Calculated properties

formula & symmetry & theory & lattice constant a [Å] & lattice constant c [Å] & density [g/cm³] & mean distance to the nearest neighbour [Å] & shortest distance from C to its first shell of neighbours [Å] & longest distance from C to its first shell of neighbours [Å] & measured \\
\hline
Ta2AlC MAX phase & P63/mmc & r2SCAN & 3.075 & 13.93 & 11.67 & 2.344 & 2.177 & 2.177 & a = 3.07, c = 13.8 Å (MAX phase), density 11.46 g/cm³ \\